Calculated properties

Within DD-r2SCAN, Rh on Si's site in beta-Si3N4 [P63/m] (net spin 0 μB at charge -3 and 1 μB at charge -4) (remark: one charge is never the lowest (negative U); the spin is unsure; an unsure charge correction) is found to have a (-4/-3) thermodynamic transition level above the valence band edge of 5.18 eV and a (-4/-3) thermodynamic transition level below the conduction band edge of 1.77 eV.